{"formula": "RuNi₃", "sg": "Pmmn", "case": "+1.12% shear, axes [001] and [100]", "xc": "DFT (LDA)", "D(E) averaged from about 0.2 eV below to about 0.2 eV above EF [states/eV per atom]": 1.750, "strain energy Es [meV/atom]": 0.326, "stress in shear [GPa]": 0.865}
{"formula": "ordered Hg₀.₇₅Zn₀.₂₅", "sg": "Pm3̄m", "xc": "DFT-PBE", "D(E) averaged from about 0.2 eV below to about 0.2 eV above EF [states/eV per atom]": 0.300, "average vF [10⁵ m/s]": 13.49}